Calculated properties

Ba4Ta2O9 in P6_3/m, +2.4% biaxial strain in the (0001) plane, other dimensions held by PBEsol (remark: without LO-TO splitting) -> top zone-centre optical mode 758 1/cm
CsK3Cl4 in Pm-3m, +1.6% biaxial strain in the (001) plane, other dimensions held by PBE (remark: without LO-TO splitting) -> top zone-centre optical mode 157 1/cm
HfZr5N6 in P-6m2 by PET-OMat-S (machine-learned potential) (remark: without LO-TO splitting) -> top zone-centre optical mode 620 1/cm
VHf7Si8 in Pmmm by PET-OMAD-S (machine-learned potential) (remark: without LO-TO splitting) -> top zone-centre optical mode 354 1/cm